Calculated properties

1. RuCoNi2Al4 (Pmmm): PET-OMat-S (machine-learned potential) ΔHf -0.66 eV/atom
2. trigonal SnO2 (P3121, #152): PBE+D3 (remark: doubtful: it includes the strain energy of another functional's geometry) ΔHf -1.37 eV/atom; vs experiment: SnO2 (rutile, P42/mnm): formation enthalpy = -138.8 kcal/mol, or -2.006 eV/atom
3. trigonal Al2NP (P-3m1, #164): GGA-PBEsol ΔHf -0.38 eV/atom
4. hexagonal PCl3 (P63, #173): r2SCAN+D3(BJ) ΔHf -0.84 eV/atom